Simulation summary

single Ru adatom on the Cu(100) surface whose outermost layer is one-quarter W | PBEsol (remark: the same calculation in r2SCAN+rVV10 missed its lab check on metal adatoms; a lower site may have been missed; the adatom is metastable, as it's lower once it enters or rearranges the surface; the adatom is partly embedded, or the surface buckles under it; the added element's arrangement is assumed) | E_ads (vs. isolated atom, negative = bound) -7.561 eV